Simulation summary

Within PBEsol, Ba4Na4SeS3F4 [I4mm] is found to have a formation enthalpy of -2.4 eV/atom.
Within r2SCAN+D3(BJ), ZrHfI3BrCl2 [P1] is found to have a formation enthalpy of -1.6 eV/atom.
Hg2CuNa3Ge2S8 [C2] was studied in HSE06, where its formation enthalpy equals -0.6 eV/atom.
Within HSE06, ZnCd3Ge2Pb2As8 [C2] (remark: doubtful: it includes the strain energy of another functional's geometry) is found to have a formation enthalpy of -0.1 eV/atom.